When ZrTi2Si3O12 in #1 is calculated with PBEsol (remark: doubtful), the m_h* (harmonic average over directions) is 3.409 m0. When the (111) surface of Cu2O in Pn-3m (9.8 Å film) is calculated with HSE03, the theoretical E_g^dir is 1.634 eV. Experiment gives bulk Cu2O (cuprite, Pn-3m) a band gap of 2.06 eV.